TaWCr$_2$ intermetallic (No. 225), (110) surface plane, thickness t = 8.6 Å
functional: MGGAC
electronic density of states near the Fermi level (within about 0.2 eV): 0.889 states/eV per atom

AgAuPdSn intermetallic (No. 216), (110) surface plane, thickness t = 4.6 Å
functional: HISS
remark: doubtful
electronic density of states near the Fermi level (within about 0.2 eV): 0.344 states/eV per atom

Zr3Ti3GeSi2 (P-62m)
functional: PBEsol
bulk modulus B$_0$: 145 GPa

chalcopyrite CuAlS$_2$ (No. 122), Ge$_\text{Cu}$ defect, substitution level 1/10
functional: MACE-MPA-0+D3(BJ) (machine-learned potential)
ΔE$_{sub}$: 2.16 eV

yttrium aluminum nitride (Y$_3$AlN) (No. 63)
functional: r²SCAN
electronic density of states near the Fermi level (within about 0.4 eV): 0.673 states/eV per atom

Mg$_4$La$_2$IrCu intermetallic (No. 38), V$_\text{Mg}^{0}$ defect (next to 1 Cu, 2 Ir, 5 La and 4 Mg), 24-atom supercell, referenced to the pure elements
functional: BLYP
remark: doubtful: it includes the strain energy of another functional's geometry
formation energy: 1.47 eV

barium tin oxide (BaSn$_2$O$_3$) (No. 74)
functional: HSE06
calculated minimum vertical band gap: 1.447 eV

NbIr intermetallic (No. 51), Ga$_\text{Ir}$ defect (site 1 of 2), substitution level 1/12
functional: HSE06
remark: doubtful: the average over energy may be far from the value at the Fermi level itself, and can even change the other way
electronic density of states near the Fermi level (within about 0.4 eV): 0.633 states/eV per atom

potassium indium telluride (KInTe$_2$) (No. 140), (100) surface plane, thickness t = 8.6 Å
functional: HISS+SOC
calculated minimum vertical band gap: 2.455 eV

Mg$_3$Rh$_2$Zn$_4$ intermetallic (No. 12), (100) surface plane, thickness t = 8.3 Å
functional: PBEsol
electron work function: 3.87 eV

Ba$_5$Ag$_2$Sn intermetallic (No. 69), V$_\text{Ag}^{0}$ defect (site 1 of 2), 32-atom supercell, referenced to the pure elements
functional: PBEsol
formation energy: 0.83 eV

iron cobalt silicide (FeCo$_3$Si$_4$) (No. 146), V$_\text{Fe}^{0}$ defect, supercell size: 32 atoms
functional: PBEsol
remark: doubtful
total magnetic moment per cell: 1.258 μ_B